First-principles data

| Formula | Symmetry | Theory | Result |
|---|---|---|---|
| ordered Mg2.5Zn0.5Cu2 | P4/mmm | DFT-r2SCAN | real part of the dielectric constant at a wavelength of 633 nm -28; imaginary part of the dielectric constant at a wavelength of 633 nm 18 |
| Zr4ZnGaN2 | P-6m2 | DFT-r2SCAN | real part of the dielectric constant at a wavelength of 633 nm 0.44; imaginary part of the dielectric constant at a wavelength of 633 nm 18 |
| zinc-blende CoO | - | r2SCAN+U | density-of-states mass of conduction electrons 0.38 m_e; effective density of states in the conduction band at 300 K 5.9e+18 cm^-3; energy difference from the first conduction band to the next with the same spin 1.23 eV; effective hole mass 3.3 m_e; DOS effective mass m*_DOS (holes) 8.8 m_e; valence band effective density of states N_v at 300 K 6.6e+20 cm^-3 |
| Ba2CoTaO6 | I4/mmm | r2SCAN+U | electron eff. mass (ab plane) 5.2 m_e; m_e* along c 2.6 m_e |